DFT results

With HSE06 hybrid DFT, we obtain for a (010)-oriented surface of Au3In2Sb (gold indium antimonide) [Cmcm] (7.4 Å thick film) (remark: doubtful) a density of states N(E) averaged over approximately EF ± 0.2 eV of 0.391 states/eV per atom.

With DFT (PBEsol), we obtain for a slab model of the (110) surface of La-Sc compound La4Sc (~8 Å slab cut parallel to {100} of the cubic parent structure, with Gd occupying the outermost La sites) a density of states N(E) averaged over approximately EF ± 0.2 eV of 2.438 states/eV per atom, a spin polarization near the Fermi level of -10.69 % and a maximum spin magnetic moment on a single atom of 7.333 μ_B.

Calculations on a slab model of the (0001) surface of Co-Pd compound Co3Pd (≈8-Å-thick layer) with HSE06 hybrid DFT yield a density of states N(E) averaged over approximately EF ± 0.2 eV of 0.291 states/eV per atom, a spin polarization near the Fermi level of -20.25 % and a maximum spin magnetic moment on a single atom of 2.278 μ_B.

With r2SCAN meta-GGA, we obtain for a (010)-oriented surface of La-Rh-In compound La3Rh2In3 [C2/m] (7.2 Å thick film) a density of states N(E) averaged over approximately EF ± 0.2 eV of 0.737 states/eV per atom.

Calculations on a (001)-oriented surface of La4Zn2O (lanthanum zinc oxide) [I4/mmm] (21.8 Å thick film) with HSE12 yield a density of states N(E) averaged over approximately EF ± 0.2 eV of 0.432 states/eV per atom.

With HISS, we obtain for a (001) film of Rh4Pd (about 14 Å thick ({110} on the underlying cubic axes)) a density of states N(E) averaged over approximately EF ± 0.2 eV of 0.857 states/eV per atom.

With SG4, we obtain for a (11-20)-oriented surface of Ti3TaAl2C2 (titanium tantalum aluminum carbide) [P3m1] (7.6 Å thick film) a density of states N(E) averaged over approximately EF ± 0.2 eV of 0.684 states/eV per atom.

Calculations on the (111) surface of PuRh3 [Pm-3m] (11.4 Å film) with rev-vdW-DF2 yield a density of states N(E) averaged over approximately EF ± 0.2 eV of 4.484 states/eV per atom.

With r²SCAN+SOC, we obtain for a (11-20)-oriented surface of Pd-Au-In compound Pd6AuIn8 [R-3] (7.8 Å thick film) a density of states N(E) averaged over approximately EF ± 0.2 eV of 0.406 states/eV per atom.

Calculations on a (010)-oriented surface of Pt-Au-Ag compound PtAuAg2 [C2/m] (4.2 Å thick film) with HSE06 hybrid DFT (remark: doubtful) yield a density of states N(E) averaged over approximately EF ± 0.2 eV of 0.296 states/eV per atom.

With SCAN+rVV10, we obtain for Ga3NAsSb [Imm2] a density of states N(E) averaged over approximately EF ± 0.2 eV of 0.175 states/eV per atom.

With HISS, we obtain for the (010) surface of La2WMoC3 [Cm] (6.8 Å film) a density of states N(E) averaged over approximately EF ± 0.2 eV of 0.450 states/eV per atom.